SrPbNb$_{2}$O$_{6}$ (strontium lead niobium oxide) [#123], ε = +2% along [001], all other strain components zero by DFT-PBEsol → average DOS within approximately ±0.2 eV of the Fermi level 0.311 states/eV per atom
Sr$_{2}$ZrTiO$_{6}$ (strontium zirconium titanium oxide) [#87] by GW (G₀W₀@PBE) → calculated minimum direct energy gap 4.240 eV
HfGeSi$_{4}$N$_{8}$ [#6], under biaxial strain of +2.4% in the (001) plane, other dimensions fixed by DFT-PBEsol → harmonic mean of the directional hole effective masses 1.242 m₀, E$_{strained}$ − E$_{unstrained}$ 18.15 meV/atom, average of the two in-plane principal stresses (tension taken as positive) 9.955 GPa
In$_{6}$P$_{5}$As [#21], (001) biaxial strain, ε = +1% by GFN1-xTB (tight binding) → E$_{strained}$ − E$_{unstrained}$ 1.152 meV/atom, average of the two in-plane principal stresses (tension taken as positive) 0.698 GPa